compound & symmetry & theory & refractive index from the PBEsol electronic dielectric constant & ħω_min of the phonons linking the VBM to the CBM [meV] \\
\hline
SrBeSbH & P3m1 & PBEsol & 3.21 & 9.8 \\